BeMn2F6 (C2/c) | r2SCAN+DMFT at 600 K, paramagnetic | largest instantaneous local moment along one axis by DMFT 4.94 μB | paramagnet's largest lasting local moment along one axis by DMFT 4.93 μB | gap of the paramagnet by DMFT 7.0 eV
PtSe (R-3m) | r2SCAN | density 11.23 g/cm³ | energy above competing phases 64 meV/atom | cohesive energy 4.44 eV/atom | states at Fermi level 0.51 per eV per atom
Ti2Nb7WSe16 (P-6m2), double counting: fixed, bands: r2scan, kelvin: 600 | r2SCAN+DMFT at 600 K with a fixed double counting, paramagnetic | paramagnet's gap by DMFT 0.0 eV | paramagnet's largest lasting local moment along one axis by DMFT 0.81 μB | largest instantaneous local moment along one axis by DMFT 1.67 μB
niobium monofluoride (NbF) (C2/m) | r2SCAN+rVV10 | formation energy -2.0 eV per atom